Calculated properties

We ran PBEsol on a neutral tellurium-site vacancy (site 3 of 3) in Pd3AuTe8 (space group C2/m) (supercell of 36 atoms) and found that its density of states within about 0.4 eV of the Fermi level is 0.508 states/eV per atom.

We ran LDA on a neutral Sn-on-Mg antisite (next to 3 Mg, 1 Sn and 12 Zn) in Mg3Zn8Sn (space group P3m1) (36-atom cell) and found that its density of states within about 0.4 eV of the Fermi level is 0.294 states/eV per atom.

When manganese replacing tantalum in TaAl2 (space group Pnma) (1 out of 8) is calculated with PBEsol, the density of states within about 0.4 eV of the Fermi level is 0.408 states/eV per atom, the spin polarisation near the Fermi level is -4.78 %, the net spin moment of the cell is 2.536 μB and the largest spin moment on one atom is 2.504 μB.

We ran PET-OMat-S (machine-learned potential) on the (10-10) surface of TaReSi (space group P-62m) (d_slab = 17.8 Å) and found that its surface energy is 2.5 J/m².

When niobium replacing tantalum in TaSnPtS6 (space group P1) (1 out of 4) is calculated with optB88-vdW (remark: doubtful: the cells may differ in a second way, such as a distortion that only some of them made, so their differences needn't come from the stated change), the density of states within about 0.4 eV of the Fermi level is 0.255 states/eV per atom.

We ran PET-OMat-S+D3(BJ) (machine-learned potential) on HgGaTeI (space group P3m1) and found that its shear modulus (Hill average) is 11.91 GPa, its Young's modulus (Hill average) is 30.07 GPa, its elastic constant C11 is 48.21 GPa, its elastic constant C12 is 13.38 GPa, its elastic constant C13 is 10.57 GPa and its elastic constant C33 is 30.08 GPa.

When a (100) film of VWRu (about 8 Å thick) is calculated with PBEsol, the density of states within about 0.2 eV of the Fermi level is 0.990 states/eV per atom.

When Ca2Zn3Ge (space group Pmc2_1) is calculated with HSE06 (remark: doubtful: it includes the strain energy of another functional's geometry), the formation energy is -0.4 eV per atom.

We ran PBEsol on Ta3V2S8 (space group C2/m) and found that its density of states within about 0.4 eV of the Fermi level is 0.640 states/eV per atom, its spin polarisation near the Fermi level is 11.97 % and its largest spin moment on one atom is 0.515 μB.

When MoVS4 (space group Cm) is calculated with SCAN+rVV10, the volume is 17 Å³ per atom.

We ran HSEsol+SOC on the (10-10) surface of Ta2IrAl3 (space group P6_3/mmc) (d_slab = 8.9 Å) and found that its theoretical band gap is 0.0 eV.

We ran LDA on aluminum replacing indium (site 1 of 5) in In5GaP4Sb2 (space group Pm) (1 out of 10) (remark: doubtful: it includes the strain energy of another functional's geometry) and found that its substitution energy is -0.6 eV.